First-principles data

hydroxylated (1̄11) surface of monoclinic HfO₂ (2.3 terminal OH/nm², 2.3 bridging OH/nm², 2.3 H₂O/nm²), surface O atom (bonded to H and Hf, and to Zr of the adsorbate; 0.1 Å below the adsorbate-free surface's top heavy atom) beside the adsorbed product of the step O-H* + Zr(NMe2)4 → O-Zr(NMe2)3* + HNMe2, adsorption density 0.76 nm⁻² by r²SCAN ΔSCF on r²SCAN+rVV10 geometries (remark: its lab check passed, but had no case like this; the product may have lower forms) → core-level O 1s binding energy (from the vacuum level of the adsorbate-free surface, calibrated to one measured line) 536.52 eV, core-level O 1s binding-energy shift (relative to the substrate's own line) 1.78 eV, initial-state part of the O 1s shift (relative to the substrate's own line) 0.83 eV, final-state (screening) part of the O 1s shift (relative to the substrate's own line) 0.95 eV
(101) face of alpha-cristobalite SiO₂ carrying 4.9 hydroxyls per square nanometre as single silanols, surface O atom (bonded to Si, and to Ni of the adsorbate; accepting an H bond from O; level with the adsorbate-free surface's top heavy atom) beside the adsorbed product of the step O-H* + Ni(iPr-amd)2 → O-Ni(iPr-amd)* + HiPr-amd (iPr-amd = N,N'-diisopropylacetamidinato), adsorption density 0.61 nm⁻² by PBEsol ΔSCF on r²SCAN+rVV10 geometries (remark: its lab check passed, but had no case like this; the product may have lower forms) → core-level O 1s binding energy (from the vacuum level of the adsorbate-free surface, calibrated to one measured line) 536.25 eV, core-level O 1s binding-energy shift (relative to the substrate's own line) -1.70 eV